Computed values

- Zn₃InAlO₆ (zinc indium aluminum oxide) (No. 160): DFT-r2SCAN cell volume per atom 11.4 Å³ per atom
- Ga₂AlSb₃ (gallium aluminum antimonide) (No. 119): r2SCAN+SOC (remark: The undoped crystal's own electrons and holes change the coefficient by 10 μV/K or more up to 10¹⁹ per cm³ at 900 K, and the second set's often at heavier doping and lower temperature too. Those values hang on the gap, and on giving electrons and holes the same relaxation time. r2SCAN usually makes a gap too narrow. HSE06 gives these bands a gap of 0.96 eV) Seebeck tensor component S_aa at 600 K without doping -335 μV/K, Seebeck tensor component S_aa at 900 K without doping -242 μV/K, c-axis Seebeck coefficient α_c (undoped, T = 600 K) -225 μV/K, c-axis Seebeck coefficient α_c (undoped, T = 900 K) -148 μV/K